With EAM (force field), we obtain for TaMo$_5$ (C2/m) a volume of 15.9 Å³ per atom.